DFT results

amorphous InGaZnO4 (a-InGaZnO4), Ga atom (bonded to 4 O; 3.32 Å from the defect) at interstitial H (charge -1; as a hydroxyl; nearest metals Ga at 2.4 Å, Ga at 2.4 Å, Zn at 2.6 Å, Zn at 3.1 Å and Zn at 3.1 Å); HSE06 on r²SCAN geometries (remark: such values missed their lab check; a learned potential made the glass; metals trap two of the electrons, and in HSE06 such forms are almost never as stable as charge +1; includes a lasting rearrangement of the glass); quadrupole coupling C_Q of ⁷¹Ga: 15.0 MHz